First-principles data

With PBEsol, we obtain for V_Co (q = 0) in ZnPd6Co (P4/mmm) (32-atom host supercell, chemical potentials taken from the elemental phases) a formation energy E_f of 1.16 eV.

With WC, we obtain for V_S (q = 0) (next to 1 Hg and 3 Zn) in ordered Hg0.2Zn0.8S (I-4) (30-atom host supercell, chemical potentials taken from the elemental phases) (remark: doubtful: it includes the strain energy of another functional's geometry) a formation energy E_f of 2.89 eV.

With r2SCAN+SOC, we obtain for V_Pd (q = 0) (site 3 of 3) in Pd5PtSr4P6 (Immm) (32-atom host supercell, chemical potentials taken from the elemental phases) (remark: doubtful: it includes the strain energy of another functional's geometry) a formation energy E_f of 0.99 eV.

With MACE-MPA-0 (machine-learned potential), we obtain for V_Al (q = 0) in AlTa3B8 (P6/mmm) (48-atom host supercell, chemical potentials taken from the elemental phases) a formation energy E_f of 0.26 eV.

With HSE06+D3(BJ), we obtain for V_S (q = 0) (site 4 of 4) in MoTaS4 (P1) (36-atom host supercell, chemical potentials taken from the elemental phases) (remark: doubtful: it includes the strain energy of another functional's geometry) a formation energy E_f of 3.32 eV.

Calculations on H_i (q = 0) in Cu3Pd (P63/mmc) (24-atom cell, Pd-rich growth conditions) with mBEEF (remark: doubtful: it includes the strain energy of another functional's geometry) yield a formation energy E_f of 0.32 eV.

Calculations on a neutral Nb-on-Mo antisite (next to 8 Mo) in NbMo8 (I4/mmm) (27-atom cell, Nb-rich) with r2SCAN+rVV10 yield a formation energy E_f of -0.36 eV.

Calculations on Se_i (q = 0) in Ga4In4SSe7 (P1) (32-atom host supercell, chemical potentials taken from the elemental phases) with rVV10 yield a formation energy E_f of 0.62 eV.

With vdW-DF3-opt1, we obtain for Cu_i (q = 0) in Ga6PAs5 (C2) (36-atom host supercell, chemical potentials taken from the elemental phases) (remark: doubtful: it includes the strain energy of another functional's geometry) a formation energy E_f of 2.05 eV.

With PBEsol, we obtain for Hg_i (q = 0) in Hg2Cd4S3Se3 (Pmm2) (24-atom host supercell, chemical potentials taken from the elemental phases) a formation energy E_f of 1.66 eV.

With PBEsol, we obtain for a neutral Mg vacancy (site 1 of 3) in Mg3Cd2Zn3O8 (P3m1) (48-atom cell, from the pure elements) a formation energy E_f of 8.09 eV.

Calculations on a neutral O interstitial in Ti2Rh6B (Fm-3m) (36-atom cell, from the pure elements) with r²SCAN yield a formation energy E_f of -0.16 eV.